DFT results

An ultrathin sheet of WSSe (two layers, turned 180°, Se over W) was studied in HSE06@PBE, where its theoretical bandgap equals 1.5 eV.